Computed values

We ran DFT (PBEsol) on Pt3Pd3Fe2 [Fmmm] (remark: not the ground state) and found that its energy of formation is -0.14 eV per atom.

When Rh2Zn4GeSi [P-6m2] is calculated with r2SCAN meta-GGA, the energy of formation is -0.37 eV per atom.

When Tl2Zn3Se6 [R3] is calculated with BEEF-vdW, the energy of formation is -0.44 eV per atom.

When Al6FeSi2 [P-62m] is calculated with r2SCAN meta-GGA, the energy of formation is -0.01 eV per atom.

When Al6CuNiPt2 [P3m1] is calculated with HSE06 hybrid DFT (remark: doubtful: it includes the strain energy of another functional's geometry), the energy of formation is -0.82 eV per atom.

We ran r2SCAN+rVV10 on hexagonal YGaO3 [P63cm] (remark: doubtful: it includes the strain energy of another functional's geometry) and found that its energy of formation is -3.07 eV per atom.

We ran HSE06 hybrid DFT on Ni4Pd [I4/m] (remark: doubtful: it includes the strain energy of another functional's geometry) and found that its energy of formation is -0.11 eV per atom.

We ran PET-OMAD-S (machine-learned potential) on InTl4I5 [Immm] and found that its energy of formation is -0.67 eV per atom.

When Ni3Nb2Si Laves phase is calculated with r2SCAN meta-GGA, the energy of formation is -0.47 eV per atom.

We ran MS-PBEl on Ag5Pd4 [I4/mmm] (remark: doubtful: it includes the strain energy of another functional's geometry) and found that its energy of formation is -0.03 eV per atom.

When MgHfZrAg [P4mm] is calculated with r2SCAN meta-GGA, the energy of formation is -0.11 eV per atom.

When LiNbWO6 [P-421m] is calculated with optPBE-vdW (remark: doubtful: it includes the strain energy of another functional's geometry), the energy of formation is -2.61 eV per atom.

We ran AM05 on BiGaTi3Zr3Sb [P-6] (remark: doubtful: it includes the strain energy of another functional's geometry) and found that its energy of formation is -0.57 eV per atom.

When HgCd5S2Se4 [P1] is calculated with DFT (PBEsol), the energy of formation is -0.51 eV per atom.

We ran SevenNet-0 (machine-learned potential) on PbInHf6 [P-6m2] and found that its energy of formation is -0.07 eV per atom.

When ZnSc3N [R-3c] is calculated with MACE-MPA-0 (machine-learned potential), the energy of formation is -1.00 eV per atom.